Calculated properties

| Compound | Symmetry | Theory | Effective electron mass at 5° to the [101] direction [m_0] | Electron effective mass along b [m_0] | Effective electron mass at 6° to the [10−1] direction [m_0] |
|---|---|---|---|---|---|
| Na3Ce2PuTe6 | C2/m | r2SCAN+rVV10 | 7.6 | 18 | 44 |